Q: What does MACE-MPA-0 (machine-learned potential) give for BaPb2S3 (P-3m1)?
A: The arithmetic mean of the Voigt and Reuss shear moduli is 23.84 GPa, the Young's modulus (Voigt–Reuss–Hill average) is 60.56 GPa, the C11 is 77.35 GPa, the C12 is 26.97 GPa, the C13 is 32.63 GPa and the C33 is 58.21 GPa.

Q: What does r²SCAN+SOC give for a (001)-oriented surface of orthorhombic gold silicide (Au₄Si) (C222₁) (7.8-Å-thick slab) (remark: doubtful: it includes the strain energy of another functional's geometry)?
A: The surface energy γ is 1.0 J/m2.

Q: What does DFT (PBEsol) give for tetragonal strontium magnesium silicide (Sr₂Mg₅Si₃) (P4mm)?
A: The mean density of states in a window of roughly ±0.4 eV centred on E_F is 0.306 states/eV per atom.

Task: estimate the DFT (r2SCAN) result for tetragonal intermetallic Zr₂PtNi₂ (P4/mbm).
Answer: lattice parameter a 6.900 Å, c-axis lattice parameter 3.305 Å, density 10.45 g cm⁻³, mean nearest-neighbor separation 2.533 Å and shortest interatomic distance 2.424 Å

Task: estimate the HLE16 result for Zr replacing Ta (Zr_{Ta}) in tetragonal silver hexafluorotantalate (P4₂/mcm) (1 out of 4).
Answer: total spin moment per cell 0.999 μB and largest local spin magnetic moment μ_spin 0.186 μB

Task: estimate the r²SCAN+rVV10 result for NaLiMnI3Br (P1).
Answer: E_f -1.4 eV/atom

Task: estimate the r²SCAN+rVV10 result for Ir substituting for Bi in rhombohedral Bi2Se3 (R-3m) (1 in 14).
Answer: substitutional energy 1.2 eV

Q: What does DFT (r2SCAN) give for trigonal rubidium lithium aluminum fluoride (Rb₂LiAlF₆) (P-3m1)?
A: The reciprocal of the direction-averaged inverse hole effective mass is 6.763 m_e.

Task: estimate the hybrid DFT (HSE06) result for a (100)-oriented surface of orthorhombic barium gallium oxide (Ba₄GaO) (Pmn2₁) (10.6-Å-thick slab) (remark: doubtful: it includes the strain energy of another functional's geometry).
Answer: surface energy γ 0.3 J/m2

Task: estimate the B1WC result for Ge replacing S (Ge_{S}) in tetragonal platinous sulfide (P4₂/m) (1 out of 16).
Answer: theoretical largest gap near E_F 0.954 eV and theoretical energy gap between occupied and unoccupied states 0.954 eV
Measurements on undoped PtS (tetragonal, B17, P42/mmc) find an optical gap of 0.8 eV (polycrystal).

Q: What does hybrid DFT (HSE06) give for In replacing Ga (In_{Ga}) (site 4 of 5) in monoclinic Ga₅AlNP₅ (Pm) (1 out of 10) (remark: doubtful: it includes the strain energy of another functional's geometry)?
A: The substitutional energy is 0.6 eV.

Q: What does DFT (PBEsol) give for the (100) surface of MnCo5Zn2 (I4/mmm) (6.0 Å film)?
A: The mean density of states in a window of roughly ±0.2 eV centred on E_F is 1.166 states/eV per atom, the spin polarization P close to the Fermi level is -44.08 % and the largest local spin magnetic moment μ_spin is 3.088 μB.

Q: What does DFT (PBEsol) give for monoclinic Y₂Au₂SiGe (Cm)?
A: The arithmetic mean of the Voigt and Reuss shear moduli is 53.54 GPa, the Young's modulus (Voigt–Reuss–Hill average) is 137.4 GPa, the highest Gamma-point phonon wavenumber of the calculated cell is 317.9 cm⁻¹, the mixing energy relative to YAuSi and YAuGe in the P63mc structure is 0.928 meV per atom, the Hill-averaged Poisson ratio is 0.283 and the longitudinal sound velocity v_l (polycrystalline) is 4.356 km s⁻¹.

Q: What does AK13 give for a neutral W-on-Y antisite (W_{Y}) in monoclinic lithium yttrium double tungstate (P2/c) (cell size N_atoms = 48)?
A: The theoretical largest gap near E_F is 2.371 eV and the theoretical energy gap between occupied and unoccupied states is 1.138 eV.

Q: What does DFT (PBEsol) give for orthorhombic intermetallic Ti₆CrMnIr₄ (Amm2)?
A: The theoretical energy band gap is 0.0 eV.

Q: What does PBEsol+DMFT give for the (001) surface of MnAlSi (P4/nmm) (11.4 Å film)?
A: The maximum dynamically screened moment of a d shell in the paramagnetic state is 1.550 μB, the largest instantaneous d-shell moment m_inst is 2.354 μB and the quasi-particle mass in units of the bare band mass is 3.270.

Task: estimate the hybrid DFT (HSE06) result for a (11-20)-oriented surface of rhombohedral magnesium cadmium sulfide (MgCd₄S₅) (R3m) (8.2-Å-thick slab).
Answer: VBM depth below vacuum 6.7 eV

Task: estimate the DFT (PBEsol) result for Sc2FePt (P4/mmm).
Answer: E_f -0.7 eV/atom

Q: What does DFT (r2SCAN) give for a neutral O monovacancy (V_{O}) (4-fold site) in tetragonal La₂Zr₂O₅Te₂ (I4/mmm) (33-atom supercell, elemental reference states)?
A: The defect formation enthalpy ΔH_f is 6.6 eV.

Q: What does vdW-DF give for BaIr2BP (I4mm)?
A: The mean density of states in a window of roughly ±0.4 eV centred on E_F is 0.280 states/eV per atom.

Q: What does hybrid DFT (HSE06) give for trigonal Cs₄SeSO₆ (P3m1)?
A: The density is 4.119 g cm⁻³, the mean nearest-neighbor separation is 2.134 Å, the lattice parameter a is 6.575 Å, the c-axis lattice parameter is 7.955 Å, the average distance from S to its 3 nearest neighbors is 1.520 Å and the average distance from Se to its 3 nearest neighbors is 1.690 Å.

Q: What does r²SCAN+rVV10 give for a neutral Te vacancy (site 4 of 4) in ZrPtSe2Te2 (P3m1) (36-atom cell, from the pure elements)?
A: The defect formation enthalpy ΔH_f is 1.8 eV.

Task: estimate the DFT (r2SCAN) result for a neutral Zn-on-Ag antisite in AgZn5 (P-62m) (36-atom cell).
Answer: average nearest-neighbor outward relaxation at the defect site -0.033 Å and displacement d_max of the most displaced host atom 0.057 Å

Q: What does PET-OMat-S (machine-learned potential) give for a neutral Ca vacancy (8-fold site) in Ca3YPt4 (I4/mmm) (32-atom cell, from the pure elements)?
A: The defect formation enthalpy ΔH_f is 3.1 eV.